First-principles data

formula  symmetry  functional  remark  result
orthorhombic cesium tetrahydroaluminate  -  r2SCAN+rVV10  -  volume 19 Å^3/atom
kolbeckite (ScPO4·2H2O)  -  r²SCAN  -  ε_inf 2.63; minimum optical vibrational frequency 48 cm-1; highest Γ-point phonon frequency including LO–TO splitting 3571 cm-1; largest principal refractive index 1.64; largest principal Born effective charge of Sc 4.23 e
monoclinic Ca2HoSbO6  Pc  r²SCAN  4f moments left out  net magnetization 0.0 μ_B/atom
hexagonal Zr3Ir3BeP2  P-62m  GGA-PBEsol  -  thermal pressure coefficient at 300 K (PBEsol) 4.81 MPa/K; abs((∂p/∂T)_V) (PBEsol, 300 K) 4.81 MPa/K